DFT results

vdW-DF2 run on SrPtAuAl5(100) surface [Imm2], 8.2 Å film (remark: doubtful) finished: density of states within about 0.2 eV of the Fermi level = 0.502 states/eV per atom
r2SCAN meta-GGA run on Sr2Cu(101) surface [I4/mcm], 10.3 Å film finished: density of states within about 0.2 eV of the Fermi level = 0.825 states/eV per atom
optPBE-vdW run on SrAgZn2In(100) surface [Imm2], 8.7 Å film finished: density of states within about 0.2 eV of the Fermi level = 0.589 states/eV per atom
MS-PBEl run on W3Mo2(0001) surface [R-3m], 4.5 Å film finished: density of states within about 0.2 eV of the Fermi level = 0.867 states/eV per atom
WC run on Zr3Fe2Cu, (110) surface slab, about 9 Å thick, with Zn for the outermost Cu finished: density of states within about 0.2 eV of the Fermi level = 0.824 states/eV per atom
r2SCAN meta-GGA run on PtCu5(001) surface [P2/m], 12.5 Å film finished: density of states within about 0.2 eV of the Fermi level = 0.361 states/eV per atom
BEEF-vdW run on Fe4Pt3Pd2(001) surface [C2/m], 7.7 Å film finished: density of states within about 0.2 eV of the Fermi level = 0.788 states/eV per atom, spin polarisation near the Fermi level = -61.41 %, largest spin moment on one atom = 3.204 μB
DFT (PBEsol) run on Ag7Cu(110) surface [P4/mmm], 8.1 Å film (remark: doubtful) finished: density of states within about 0.2 eV of the Fermi level = 0.347 states/eV per atom
DFT (PBEsol) run on Zr4TiC5(110) surface [I4/mmm], 4.6 Å film finished: density of states within about 0.2 eV of the Fermi level = 0.144 states/eV per atom
DFT (PBEsol) run on Hf4CN(110) surface [I41md], 8.0 Å film finished: density of states within about 0.2 eV of the Fermi level = 0.791 states/eV per atom
rVV10 run on CoNi2 [P-3m1], (0001) surface, 12.0 Å film finished: density of states within about 0.2 eV of the Fermi level = 1.274 states/eV per atom, spin polarisation near the Fermi level = -74.83 %, largest spin moment on one atom = 1.691 μB
HSE06 hybrid DFT run on TiIrAl2(100) surface [I-4m2], 5.8 Å film finished: density of states within about 0.2 eV of the Fermi level = 0.445 states/eV per atom